compound & symmetry & theory & remark & result \\
\hline
Rb2MnTiCl6 & C2/m & r2SCAN+U+rVV10 & the magnetic order is undecided & max. atomic moment 4.42 μ_B; saturation magnetic polarisation J$_{s}$ 0.00 T; energy change from FM to the most stable non-FM ordering -91.9 meV per magnetic atom \\
orthorhombic Co3 O5 Sr1 & No. 63 & DFT (r2SCAN) & - & max. atomic moment 2.35 μ_B; saturation magnetic polarisation J$_{s}$ 0.00 T; energy change from FM to the most stable non-FM ordering -19 meV per magnetic atom \\
orthorhombic As2 Ca2 Cr1 & No. 72 & DFT (r2SCAN) & - & max. atomic moment 3.30 μ_B; saturation magnetic polarisation J$_{s}$ 0.00 T; energy change from FM to the most stable non-FM ordering -64 meV per magnetic atom \\
MnCo & Pm-3m & DFT (r2SCAN) & - & max. atomic moment 3.02 μ_B; saturation magnetic polarisation J$_{s}$ 2.05 T; absolute value of the spin polarization at E$_{F}$ 85 % \\
monoclinic Cu1 Ga1 In1 O4 & No. 10 & DFT (r2SCAN) & - & max. atomic moment 0.67 μ_B; saturation magnetic polarisation J$_{s}$ 0.00 T; energy change from FM to the most stable non-FM ordering -5 meV per magnetic atom \\
triclinic O9 Pb2 V3 & No. 1 & r2SCAN+U & the magnetic order is undecided & max. atomic moment 0.72 μ_B; saturation magnetic polarisation J$_{s}$ 0.06 T; energy change from FM to the most stable non-FM ordering 0.0 meV per magnetic atom \\
trigonal Br6 Mn1 Tc1 & No. 149 & r2SCAN+U+rVV10 & - & max. atomic moment 4.50 μ_B; saturation magnetic polarisation J$_{s}$ 0.00 T; energy change from FM to the most stable non-FM ordering -20 meV per magnetic atom \\
rhombohedral As1 Co3 Fe3 Rh1 & No. 166 & DFT (r2SCAN) & - & max. atomic moment 3.20 μ_B; saturation magnetic polarisation J$_{s}$ 1.86 T; absolute value of the spin polarization at E$_{F}$ 49 %; energy change from FM to the most stable non-FM ordering 237 meV per magnetic atom \\